First-principles data

At the r2SCAN with independent particles and HSE06's gap, at 589 nm level, ordered Cs0.5K0.5MgF3 [Fm-3m, no. 225] (gap: HSE06, wavelength: 589, thickness: 500) shows a refractive index at 589 nm (for photon energies below the direct gap) of 1.49 and a refractive-index anisotropy Δn at 589 nm (when below the direct energy gap) of 0.000.
According to r2SCAN with independent particles and HSE06's gap, at 589 nm, the barium niobium oxide Ba5Nb2O10 [C2, no. 5] (gap: HSE06, wavelength: 589, thickness: 500) has a refractive index at 589 nm (for photon energies below the direct gap) of 2.11 and a refractive-index anisotropy Δn at 589 nm (when below the direct energy gap) of 0.011.
At the r2SCAN with independent particles and G0W0's gap, at 589 nm level, lithium zinc silicate (Li2ZnSiO4) [Pc, no. 7] (gap: G0W0, wavelength: 589, thickness: 500) shows a refractive index at 589 nm (for photon energies below the direct gap) of 1.61 and a refractive-index anisotropy Δn at 589 nm (when below the direct energy gap) of 0.010.